| Formula | Case | Functional | Remark | ΔG of adsorption at 200 °C and a pressure of 10 Pa, harmonic adsorbate model [eV] | ΔG of adsorption at 300 °C and a pressure of 10 Pa, harmonic adsorbate model [eV] | ΔG of adsorption at 400 °C and a pressure of 10 Pa, harmonic adsorbate model [eV] |
|---|---|---|---|---|---|---|
| Al(N(CH3)2)2(dmap) adsorbed on Al-terminated Ni2Al3(10-11) | dmap: 1-dimethylamino-2-propoxide | optB88-vdW//rev-vdW-DF2 | the same calculation in rev-vdW-DF2 missed its lab check on binding energies | -1.52 | -1.18 | -0.85 |